KIn(TeO₃)₂ (space group #62); BEEF-vdW; energy of formation -1.4 eV per atom
inverse spinel MgIn₂S₄ (space group #74); vdW-DF2 (remark: in the model cell's axes, which needn't be the real crystal's); elastic constant C11 101 GPa; elastic constant C12 24.2 GPa; elastic constant C13 48.2 GPa; elastic constant C33 73.8 GPa; elastic constant C44 35.4 GPa; elastic constant C66 12.6 GPa
jeppeite (K₂Ti₆O₁₃); r²SCAN; energy of formation -3.2 eV per atom
orthorhombic CsPbBr₃; PBE0; electronic permittivity 3.81